DFT results

rhombohedral Sb in R-3m, neutral B interstitial, 32-atom cell
functional: DFT (PBEsol)
greatest distance moved by any host atom: 0.782 Å

Hf1 O5 W1 in Pmc2$_1$, No. 26, neutral lithium interstitial, supercell size: 28 atoms
functional: DFT (PBEsol)
greatest distance moved by any host atom: 0.274 Å